hybrid DFT (HSE06) run on (V_O + H) near the interface of amorphous SiO₂ with overlying monoclinic HfO₂(001), within monoclinic HfO₂, 0.7 Å away from interface no. 1 (remark: one site in one model; a metastable level; the passivant doesn't stay bonded at the defect; a nearby site is lower; a lower state of another sort isn't counted; includes a wider rearrangement of the stack; its depth differs with its charge; this method missed its lab check) finished: transition level above valence band of monoclinic HfO2 (+3/+2) = 5.10 eV
G0W0@ωB97X-D3(BJ)//ωB97X-D3(BJ) run on gaseous Fe(PF3)2, name: bis(trifluorophosphine)iron (remark: not checked against measurements) finished: binding energy of occupied level 1 (counted from the highest, with levels of like energy grouped) = 7.3 eV, binding energy of occupied level 2 (counted from the highest, with levels of like energy grouped) = 7.8 eV, binding energy of occupied level 3 (counted from the highest, with levels of like energy grouped) = 8.2 eV, binding energy of occupied level 4 (counted from the highest, with levels of like energy grouped) = 8.7 eV, binding energy of occupied level 5 (counted from the highest, with levels of like energy grouped) = 9.1 eV, binding energy of occupied level 6 (counted from the highest, with levels of like energy grouped) = 12.2 eV
DFT (r2SCAN) run on Si (silicon), N on a lattice site adjacent to Sb on a lattice site, lowest-energy configuration for each charge state finished: relaxation volume (charge 0) = -11.0 Å³, slope of the formation energy with tensile biaxial strain in the (001) plane (charge 0) = 84 meV/%, slope of the formation energy with tensile strain under uniaxial stress along [110] (charge 0, minimum over orientations) = -36 meV/%, slope of the formation energy with tensile strain under uniaxial stress along [110] (charge 0, maximum over orientations) = 115 meV/%
rev-vdW-DF2//r²SCAN+rVV10 run on Cu(100) surface carrying 11.8 adsorbed sulfur atoms per nm², with no termination before adsorption, reaction S(g) → S(surface), 1.01 nm² supercell (remark: r2SCAN+rVV10 missed its lab check; a rebuilt layer, which a real surface needn't reach) finished: mean reaction energy (from zero up to this coverage) = -4.12 eV
DFT (r2SCAN) run on amorphous In-Zn oxide (In:Zn = 1:1), O atom (bonded to 2 In and 3 Zn; 3.18 Å from the defect) at an O vacancy with one H 2.2 Å away (charge -1; as H on metal; the missing O was bonded to 2 In and 1 Zn; the metals nearest to the vacant site are In at 1.6 Å, In at 1.8 Å, Zn at 2.3 Å, In at 3.2 Å and In at 3.3 Å) (remark: not checked against measurements; a learned potential made the glass; the structure isn't a minimum in HSE06; it may ionize in a larger cell; metals trap two of the electrons, and in HSE06 such forms are almost never as stable as charge +1; without the cell's charged background, about 0.2 eV higher per unit of positive charge; with the core hole its sign may differ) finished: initial-state O 1s binding-energy shift (relative to its element's mean in the defect-free film) = 0.07 eV, initial-state O 1s binding-energy shift (relative to the same atom without the defect) = 0.03 eV
PBEsol on r²SCAN geometries run on WN (tungsten mononitride) (Pm3̄m), substitutional Cd impurity at the N site (remark: not checked against measurements) finished: solution energy (against bulk Cd and N2) = 5.54 eV
r²SCAN on r²SCAN+rVV10 geometries run on bare (101̄0) face of AlN, surface Al atom (bonded to 3 N, and to C of the adsorbate; level with the adsorbate-free surface's top heavy atom) beside reacted AlEt3 (split into C4H10Al (on Al and N) and C2H5 (on Al)), θ = 1.08 nm⁻² (remark: other products may be lower) finished: Bader charge of Al (ground state) = 2.40 e, Bader charge of Al (with the core hole, counting its charge) = 2.62 e
r²SCAN on HSE06 geometries run on cubic yttrium(III) oxide (Ia3̄), substitutional Cl impurity at the O site, charge -1, spin 1, about C1 symmetry, nucleus: Y with 6 O at 2.23 to 2.36 Å, 5.45 Å from the atom with the most spin finished: net spin on the atom (in its Voronoi cell) = 0.116 electrons
DD-PBE0 on HSE06 geometries run on baddeleyite-type hafnium dioxide, substitutional Sn impurity at the Hf site adjacent to an interstitial N atom, charge 0, spin 1/2, about C1 symmetry, nucleus: O with 4 Hf at 2.13 to 2.28 Å, 3.59 Å from the atom with the most spin finished: isotropic ¹⁷O hyperfine coupling a = -4.39 MHz, axial ¹⁷O hyperfine coupling b (A∥ = a + 2b) = -1.46 MHz, quadrupole coupling eQVzz/h of ¹⁷O = -1.09 MHz, net spin on the atom (in its Voronoi cell) = 0.007 electrons
HSE06 ΔSCF on r²SCAN geometries run on a-GaZnO (Ga:Zn = 5:1), random atom, no defects (remark: not checked against measurements; a learned potential made the glass) finished: core-level Ga 2p binding-energy shift (relative to its element's mean in the defect-free film, mean over 16 sites) = -0.07 eV, core-level Ga 2p binding-energy shift (relative to its element's mean in the defect-free film, lowest of 16 sites) = -0.42 eV, core-level Ga 2p binding-energy shift (relative to its element's mean in the defect-free film, highest of 16 sites) = 0.43 eV, scatter (1σ) of the core-level Ga 2p binding-energy shift (over 16 sites) = 0.25 eV, core-level Ga 2p binding-energy shift (relative to its element's mean in the defect-free film, mean over the 6 sites where it's bonded to 4 O) = 0.00 eV, core-level Ga 2p binding-energy shift (relative to its element's mean in the defect-free film, mean over the 10 sites where it's bonded to 5 O) = -0.11 eV
a mean-field microkinetic model on optB88-vdW//rev-vdW-DF2 (worse than guessing on published processes) run on thermal HfSi ALD on Si-terminated HfSi(210) (b < c < a) using a HfF₄/Si₃H₈ pulse sequence, doses: 10 Pa for 2 s then 100 Pa for 10 s, with 5 s purges (remark: this model missed its lab check; some by-products' volatility is assumed; no growth of HfSi; that may be false, as this functional puts deposition too far uphill) finished: net Hf growth per cycle (400 °C) = 0.017 atoms/nm², net Si growth per cycle (400 °C) = 0.033 atoms/nm²
HISS run on hexagonal lanthanum(III) oxide (P3̄m1), substitutional C impurity at the O site, total magnetic moment 1 μB for q = +1 and 2 μB for q = 0, metastable configuration at q = +1 (remark: one charge is never the lowest (negative U); a lower electronic state was found; from an extrapolated curve; such barriers missed their lab check, and real ones can be far lower) finished: classical capture barrier from the configuration-coordinate curves (electron capture at charge +1) = 2.40 eV
DFT (r2SCAN) run on c-indium sesquioxide, substitutional Ga impurity at the In site adjacent to a substitutional N impurity at the O site, defect charge +3, C1 point symmetry finished: bond length N-O (at the defect) = 1.253 Å, net spin moment = 2 μB
DFT (r2SCAN) run on amorphous Ga₂O₃, Ga atom (bonded to 5 O; to 4 O without the defect; 3.51 Å from the defect) at an O vacancy (charge +2; the missing O was bonded to 3 Ga; nearest metals Ga at 1.9 Å, Ga at 2.4 Å, Ga at 2.7 Å, Ga at 3.0 Å and Ga at 3.2 Å) (remark: not checked against measurements; a learned potential made the glass; without the cell's charged background, about 0.2 eV higher per unit of positive charge; with the core hole its sign may differ) finished: initial-state Ga 1s binding-energy shift (relative to its element's mean in the defect-free film) = 0.39 eV, initial-state Ga 1s binding-energy shift (relative to the same atom without the defect) = 0.30 eV
HSE06 at r²SCAN's lattice run on wurtzite GaN (P63mc), interstitial O, charge -2, C3v symmetry, local vibrational mode: the highest of 3 found about its light atoms, degenerate finished: harmonic wavenumber = 861 cm-1
DFT (PBEsol) run on tetragonal P42/nmc HfO₂ with Y and Mo substituting 6.25% and 3.12% of the cations, respectively, zero pressure, one Hf₂₉Y₂MoO₆₄ SQS (remark: not checked against measurements; the tetragonal cell has distorted in this method) finished: shortest edge of the pseudocubic cell = 5.084 Å, middle edge of the pseudocubic cell = 5.095 Å, longest edge of the pseudocubic cell = 5.139 Å
optB86b-vdW run on a bilayer of α-In2Se3-type In2S3 (fourfold side up) on α-In2Se3-type In2S3 (fourfold side down) sliding from AbBcA BaCcB to AbBcA CbAaC stacking, at +4% biaxial strain, sites lettered from the bottom, anions in capitals (remark: not checked against measurements) finished: energy of a shear domain wall (Frenkel-Kontorova model) = 0.766 eV/nm, energy of a tensile domain wall (Frenkel-Kontorova model) = 1.356 eV/nm, width of a tensile domain wall (Frenkel-Kontorova model) = 4.78 nm
rev-vdW-DF2 run on β-Si₃N₄(0001) with 6.0 NH₂/nm² and 6.0 NH/nm², band of the antisymmetric Si-C stretch of CH3 bonded to Si (mixed with the rock of CH3 bonded to Si; the lower in wavenumber of 2 such; one mode per cell) at the reacting site after the step N-H* + SiMe2(NMe2)2 → N-SiMe2(NMe2)* + HNMe2, 1.5 nm² surface cell (remark: the product may have lower forms) finished: mean length of the stretching bonds = 1.883 Å
G0W0@ωB97X-D3(BJ)//ωB97X-D3(BJ) run on gaseous Mo(NtBu)2Me, name: bis(tert-butylimido)(methyl)molybdenum (remark: not checked against measurements) finished: binding energy of occupied level 19 (counted from the highest, with levels of like energy grouped) = 17.5 eV, binding energy of occupied level 20 (counted from the highest, with levels of like energy grouped) = 21.2 eV, binding energy of occupied level 21 (counted from the highest, with levels of like energy grouped) = 22.2 eV, binding energy of occupied level 22 (counted from the highest, with levels of like energy grouped) = 22.6 eV, binding energy of occupied level 23 (counted from the highest, with levels of like energy grouped) = 26.4 eV
ωB97X-D3(BJ) run on the gas-phase protolysis Ir(Me-amd)(CO)2 + N2H4 → Ir(NH2NH)(CO)2 + HMe-amd, HMe-amd: N,N'-dimethylacetamidine, Me-amd: N,N'-dimethylacetamidinate finished: reaction entropy at 298 K and 1 bar = 13.9 J/(mol K)
DFT (r2SCAN) run on MoC (P-6m2), Sn migration by the vacancy mechanism, on Mo's site, paired with a vacancy of Mo (remark: not checked against measurements; the host rearranges differently round the pair and the lone vacancy) finished: solute-vacancy binding energy (positive if they attract) = 0.98 eV
DFT (r2SCAN) run on bcc Mo Σ11 (113)[11̄0] symmetric tilt grain boundary containing In, solute at its minimum-energy site, area per solute 0.99 nm² finished: shortest In-Mo distance from the solute = 2.82 Å, Bader charge of the In solute = 0.13 e, Voronoi volume of the In solute = 20.7 Å³
r²SCAN-D4/SMD//B3LYP-D4 run on In-As bond oxidation in an aqueous medium with Cl₂ as the oxidizing agent (InAs represented by an In(OH)₂(H₂O)-AsH₂ cluster), 3 additional explicit water molecules, 1 M etchant, stepwise oxidation (remark: this method missed its lab check; no saddle was found, so a constrained structure stands in for it; in ωB97M-V/SMD it lies below a neighboring minimum, so is no barrier from that side; includes the metal's uptake of water; the metal may hold too few waters) finished: Gibbs energy of the first transition state relative to the separated reactants (In-Cl forms, As-Cl forms and Cl-Cl breaks, 25 °C) = 0.5 kJ/mol
r²SCAN+rVV10 run on amorphous SiO2 with 4.1 OH per nm², band of the wag of CH2 bonded to two C (mixed with the wag of CH2 bonded to C and N; 2 modes per cell) at the reacting site after the step O-H* + SiMe3(NC4H8) → O-SiMe2(NC4H8)* + CH4, 1.5 nm² cell (remark: one small patch, and a learned potential made the glass; the product may have lower forms) finished: share of the named motion in the band = 57 %
DFT (r2SCAN) run on alpha-quartz germanium oxide, substitutional Hf impurity at the Ge site adjacent to an O vacancy, lowest-energy configuration for each charge state (remark: the pair may not be bound; not checked against measurements) finished: lowest principal value of the elastic dipole (positive if it expands the crystal) (charge 0) = -1.1 eV, middle principal value of the elastic dipole (positive if it expands the crystal) (charge 0) = -0.5 eV, highest principal value of the elastic dipole (positive if it expands the crystal) (charge 0) = 5.6 eV
LAK ΔSCF on r²SCAN geometries run on amorphous InGaZnO_x (In/Ga/Zn molar ratio 1/1/4), Ga atom (neighbours O at 1.83, 1.85 and 1.87 Å; H at 1.61 Å; nearest metal Zn at 2.97 Å; 1.61 Å from the defect) at an O vacancy holding one H (charge -1; as H on metal; the missing O was bonded to 1 In, 1 Ga and 2 Zn; nearest metals Ga at 1.9 Å, Zn at 2.1 Å, In at 2.4 Å, Zn at 2.6 Å and In at 3.3 Å) (remark: not checked against measurements; a learned potential made the glass; it may ionize in a larger cell; metals trap two of the electrons, and in HSE06 such forms are almost never as stable as charge +1; without the cell's charged background, about 0.2 eV higher per unit of positive charge) finished: core-level Ga 2p binding-energy shift (relative to its element's mean in the defect-free film) = 0.21 eV
LAK ΔSCF on r²SCAN geometries run on amorphous InGaZnO₄ quenched at 270 K/ps, nearest metal to an H on metal at an O vacancy holding one H (charge -1; with two electrons trapped on metals) (remark: not checked against measurements; a learned potential made the glass; without the cell's charged background, about 0.2 eV higher per unit of positive charge; most sites may ionize in a larger cell; some sites aren't minima in HSE06; some sites include a lasting rearrangement of the glass; most sites are probably less stable than at charge +1) finished: core-level Ga 2p binding-energy shift (relative to its element's mean in the defect-free film, mean over 14 sites where that is Ga) = -0.17 eV, core-level Ga 2p binding-energy shift (relative to its element's mean in the defect-free film, lowest of 14 sites where that is Ga) = -0.83 eV, core-level Ga 2p binding-energy shift (relative to its element's mean in the defect-free film, highest of 14 sites where that is Ga) = 0.09 eV, core-level Ga 2p binding-energy shift (relative to its element's mean in the defect-free film, mean over the 4 sites where it's bonded to 4 O and 1 H) = -0.13 eV
rev-vdW-DF2 with HSE06 band edges run on InN (indium(III) nitride), substitutional Pd impurity at the In site, Δμi = 0 for all elements, relative to the elemental phases (remark: an unsure finite-size correction; a lower state may be missing; not checked against measurements) finished: formation energy with Fermi level in mid gap = 3.00 eV, most stable charge with Fermi level in mid gap = 2 e
r²SCAN + one-dimensional multiphonon theory with HSE06 coupling run on MgO (magnesia), substitutional Au impurity at the Mg site, total spin moment of 1 μB in the +2 charge state and 2 μB in the +1 charge state (remark: the spin is unsure; the carrier changes its orbital on the way; from an extrapolated curve; other routes probably dominate; such values missed their lab check badly, and real capture can be far faster) finished: direct multiphonon capture cross-section at 300 K (hole capture at charge +1) = 5.9e-23 cm²
LAK on r²SCAN geometries run on amorphous In-Ga-Zn oxide (In:Ga:Zn = 2:1:3), Zn atom (bonded to 3 O and 1 H; to 4 O without the defect; 1.79 Å from the defect) at an O vacancy holding one H (charge -1; as H on metal; the missing O was bonded to 1 In and 2 Zn; nearest metals Zn at 1.2 Å, In at 1.8 Å, Zn at 2.0 Å, Zn at 3.2 Å and Zn at 3.3 Å) (remark: such values missed their lab check; a learned potential made the glass; it may ionize in a larger cell; metals trap two of the electrons, and in HSE06 such forms are almost never as stable as charge +1) finished: quadrupole coupling C_Q of ⁶⁷Zn = -19.0 MHz
rev-vdW-DF2 run on clean (100) facet of TiN, ordered monolayer of the carboxylic acid C13H23F3O2 (R-COOH → RCOO* + ½ H2, R = 12,12,12-trifluorododecyl), 4.48 molecules/nm², 2 per cell finished: number of gauche bonds in the tails = 0 per cell, mean number of bonds to the surface = 2 per molecule, mean bond length from the molecule's O to the surface's Ti = 2.08 Å
DLPNO-CCSD(T)/CBS//B3LYP-D4 plus ωB97M-V/SMD solvation run on aqueous oxidation of the Si-Si bond of SiF₃-SiH₃ (a silicon cluster model) by H₂O₂ with F⁻, 3 additional explicit water molecules, 1 M preassociated etchant, stepwise oxidation (remark: this method missed its lab check; the change with temperature is unreliable) finished: log10 of the Eyring rate per bond in s⁻¹ (80 °C, 1 mol/L of preassociated etchant) = 2.4